First-principles data

[r²SCAN on r²SCAN+rVV10 geometries] (101) surface of α-cristobalite SiO₂ with a single-silanol density of 4.9 nm⁻², C atom (in C4H10AlO3; bonded to 2 H, C and Al) of the adsorbed product of the step O-AlEt2* + O3 → O-AlEt(OOOEt)* (earlier: AlEt3 monomer binds at O-H and loses Et as C2H6), coverage = 0.61/nm2 (remark: the product may have lower forms): Bader charge of C (ground state) = -0.68 e, Bader charge of C (with the core hole, counting its charge) = -1.32 e, adsorbate's gain of Bader electrons with the core hole (which overstates the charge transfer) = 0.09